Simulation summary

* SnGeB4O6F4 (Cm): rev-vdW-DF2 (remark: doubtful) electron band mass 1.44 m0
* FePtCu (Imm2): PBEsol+DMFT largest persistent d-electron local moment in the paramagnet 2.651 μ_B, maximum instantaneous local moment of a d shell 2.839 μ_B
* KLiCrO4(100) surface (I-4), film 13.8 angstroms in thickness: PBEsol surface energy γ 0.23 J m⁻²
* IrPd3As8 (R-3): HSE06 electronic density of states near the Fermi level (within about 0.4 eV) 0.272 states/eV per atom
* Mn5Si3-type Zr5Si3 (P6_3/mcm), Co replacing Si, 1/12 substitution: LDA (remark: doubtful: it includes the strain energy of another functional's geometry) substitution energy E_sub 2.58 eV
* HfZrPd4In2(11-20) surface (P-6m2), film 11.2 angstroms in thickness: rev-vdW-DF2 vacuum work function 4.55 eV
* Ba2AlSiP(010) surface (P2_1/m), film 13.0 angstroms in thickness: PBEsol calculated energy gap 0.31 eV
* Zn3S2Se (I-4m2), In replacing Zn (next to 4 S), 1/15 substitution: HSE06 (remark: doubtful: the moment doesn't fit the electron count, so bands are partly filled on this k-mesh) calculated largest Eg near the Fermi energy 1.984 eV, calculated HOMO-LUMO gap 0.000 eV, net spin magnetic moment per cell 0.750 μ_B, largest on-site spin moment 0.242 μ_B
* RuPt5Pd4 (P4/mmm): r²SCAN lattice parameter along the a axis 2.754 Å, lattice parameter c 19.67 Å, theoretical density 16.72 g/cm3, nearest-neighbor distance averaged over all atoms 2.735 Å, separation of the closest pair of atoms 2.690 Å
* NbWMo2Si8 (I4/mmm), neutral missing Si atom (next to 1 Mo, 2 Nb, 5 Si and 2 W), 24-atom host supercell, chemical potentials taken from the elemental phases: HSE06 (remark: doubtful: it includes the strain energy of another functional's geometry) formation enthalpy 3.42 eV
* Y3PdAl5(10-10) surface (P-62m), film 12.1 angstroms in thickness: HSE06 vacuum work function 3.40 eV
* FeMoCo16 (C2/m): PET-OMat-S (machine-learned potential) atomic volume 11.1 Å³ per atom
* Sn3O4 (Pbam), neutral missing O atom (site 2 of 2), Sn-rich limit, 42-atom supercell: rev-vdW-DF2 (remark: doubtful: it includes the strain energy of another functional's geometry) formation enthalpy 1.33 eV
* ScTe (P6_3/mmc), W replacing Sc, with 25% tungsten: revTPSS electronic density of states near the Fermi level (within about 0.4 eV) 0.651 states/eV per atom
* Hf5TaC4N2 (P-3m1), neutral Hf vacancy (site 3 of 3), 36-atom cell: PBEsol electronic density of states near the Fermi level (within about 0.4 eV) 0.202 states/eV per atom
* tetradymite-type Sb2SeTe2 (R-3m), As replacing Se, 1/13 substitution: r2SCAN+D3(BJ) lattice parameter along the a axis 4.188 Å, lattice parameter c 30.48 Å, mean dopant-site bond length (CN = 6) 2.922 Å, atomic volume change ΔΩ/Ω0 -0.724 %
* Al4As3P (Pm-3m): GFN1-xTB (tight binding) K0 91 GPa
* TiHf5Zr3 (P-62m): PET-OMAD-S (machine-learned potential) isotropic shear modulus μ (Hill approximation) 42.92 GPa, aggregate Young's modulus Y (VRH) 113.0 GPa, largest normal-mode wavenumber at the simulation cell's Brillouin-zone center 176.8 1/cm, mixing enthalpy with respect to P6/mmm TiZr8 and P6/mmm TiHf8 -11.47 meV atom⁻¹, Poisson's ratio (Voigt–Reuss–Hill average) 0.316, longitudinal wave speed cL in a polycrystal 3.884 km s⁻¹
* Ga3P2As (P3m1), Al replacing Ga (site 2 of 6), 1/24 substitution: r²SCAN substitution energy E_sub -0.43 eV
* Ti8C3N5 (P-1), neutral missing N atom (site 1 of 3), 32-atom host supercell, chemical potentials taken from the elemental phases: HSE06 (remark: doubtful: it includes the strain energy of another functional's geometry) formation enthalpy 2.70 eV
* TiPt4Ni3Si8 (Pm): optB88-vdW electronic density of states near the Fermi level (within about 0.4 eV) 0.423 states/eV per atom
* KLiS(11-20) surface (P6_3/mmc), film 8.3 angstroms in thickness: HSE06 calculated lowest direct band-gap energy E_dir 3.310 eV
* Pt3Ag7 (Pmm2): PBEsol atomic volume 16.0 Å³ per atom
* Sc4Pd2CuIn(10-10) surface (R-3m), film 4.1 angstroms in thickness: r²SCAN surface energy γ 1.39 J m⁻²